Computed values

## CdGaSbSe (R3m)
PET-OMAD-S (machine-learned potential) results
wavenumber of the lowest-lying optical phonon at the Brillouin zone centre (negative if imaginary): 37.41 cm^-1

## Ta4PtNi (P4/mcc)
GGA-PBEsol results
wavenumber of the lowest-lying optical phonon at the Brillouin zone centre (negative if imaginary): 83.50 cm^-1

## HfTi5C3 (C2/m), Sc substituting for Hf, 1 in 4
r²SCAN results
cell parameter a: 9.708 Å
lattice constant b: 7.069 Å
lattice parameter c: 7.973 Å
average bond length at the dopant site (3 nearest neighbors): 2.210 Å
volume change per atom: 0.038 %

## BaPdS2(110) surface (Cmcm), 17.0 Å thick layer
HSEsol results
electron affinity χ: 2.7 eV

## Sr2Cu2SSeF2 (P4mm), Zn substituting for Cu, 1 in 8
DFT-LDA results
remark: doubtful: it includes the strain energy of another functional's geometry
substitution energy: 1.3 eV

## CaC6 (R-3m), (10-10) surface, 6.2 Å film
PBEsol+D3(BJ) results
remark: doubtful: it includes the strain energy of another functional's geometry
surface formation energy: 3.0 J m-2

## Sr8AuAs5 (I-4), Ca substituting for Sr (site 2 of 2), 1 in 16
HSE results
calculated largest spacing between adjacent energy levels near the Fermi level: 1.513 eV
calculated gap between the highest occupied and lowest unoccupied levels: 1.513 eV

## VSn2S4Se2 (C2/m), sheet, thickness of 2 layers
DFT-LDA results
net magnetization: 0.1 Bohr magnetons per atom

## Ba6Pt2Au (P-31m), (10-10) surface, 13.7 Å film
HSE results
remark: doubtful: it includes the strain energy of another functional's geometry
surface formation energy: 0.5 J m-2

## Ga2AlN2As (P3m1)
r²SCAN results
density of states within about 0.4 eV of the Fermi energy: 0.102 states/eV per atom

## FrRb4H5(100) surface (Immm), 6.4 Å thick layer
r²SCAN results
calculated VBM–CBM gap: 2.3 eV

## Mg3Hf2 (R-3m), (11-20) surface, 9.5 Å film
DFT-LDA results
remark: doubtful: it includes the strain energy of another functional's geometry
surface formation energy: 1.5 J m-2

## chalcopyrite ZnSiAs2 (I-42d)
GGA-PBEsol results
calculated largest spacing between adjacent energy levels near the Fermi level: 1.027 eV
calculated gap between the highest occupied and lowest unoccupied levels: 1.027 eV
experimental value: band gap = 1.7 eV (chalcopyrite, 298 K)

## YScSb(100) surface (P4/nmm), 6.4 Å thick layer
r²SCAN results
vacuum work function: 3.5 eV

## Hf6MnP2 (P-62m)
MACE-MPA-0 (machine-learned potential) results
volume per atom: 18 Å^3/atom

## BaMgAu2Ga (I-4m2), (100) surface, 4.4 Å film
PET-MAD-S 1.6 (machine-learned potential) results
surface formation energy: 0.8 J m-2

## Y2Pd5Si2 (P4/mmm), neutral interstitial Ar (Ar_i), 36-atom host supercell
GGA-PBEsol results
density of states within about 0.4 eV of the Fermi energy: 0.335 states/eV per atom

## La2Ni4AgP3 (P-4m2), neutral La antisite on the Ni site (La_Ni) (site 1 of 3), 30-atom host supercell
PBEsol+DMFT results
highest long-lived on-site d-electron moment in the paramagnetic (PM) phase: 0.053 μB
maximum short-time (τ = 0) d-shell moment: 1.000 μB

## Na2TaNbSe3Te (Cm)
AM05 results
calculated VBM–CBM gap: 0.5 eV

## Mn5FeCo4 (P4/mmm)
PET-OMat-S (machine-learned potential) results
ΔH_f: 0.0 eV/atom

## MgZn5S3Te3 (P3m1), substitutional I on the S site (I_S) (next to 4 Zn), 1 in every 9 substituted
r²SCAN results
calculated largest spacing between adjacent energy levels near the Fermi level: 0.913 eV
calculated gap between the highest occupied and lowest unoccupied levels: 0.000 eV

## Ag9Ga2Sn (P4/mmm), Pd substituting for Ag (site 2 of 4), 1 in 18
r²SCAN results
remark: doubtful
density of states within about 0.4 eV of the Fermi energy: 0.331 states/eV per atom

## Sc2Pt3CuSi4 (P-4m2), substitutional Ag on the Pt site (Ag_Pt) (12-fold site), 1 in every 12 substituted
GGA-PBEsol results
substitution energy: 1.8 eV

## CoGe2(101) surface (I4/mcm), 9.4 Å thick layer
r²SCAN results
vacuum work function: 4.7 eV